Calculated properties

1. Ga2 In1 Zn1 (R-3m): PET-MAD-S 1.6 (machine-learned potential) volume 19.6 Å³/atom
2. CsTlIn2I4 (P2/m), +1% uniaxial strain along [010]: SCAN0 calculated smallest direct gap 3.564 eV
3. In1 La1 O1 (P4/nmm): PBEsol+U volume 23.0 Å³/atom
4. Cd1 Mg1 Se3 Zn1 (P6<sub>3</sub>mc): GGA-PBEsol elastic Debye temperature 217.2 K